Computed values

tetragonal PuIr2Si2 [P4/nmm, tetragonal]; r²SCAN; ρλ product along the least favorable axis: 36.7 ×10⁻¹⁶ Ω m²
Fr2AgCoF6 [Immm]; HSE06; maximum absolute local magnetic moment on Co (atomic-sphere integration): 3.20 μ_B; maximum absolute local magnetic moment on F (atomic-sphere integration): 0.11 μ_B